Q: What does PBE+U give for CoZn2Sb2O8 in C2/c?
A: The average volume per atom is 11.7 A^3/atom.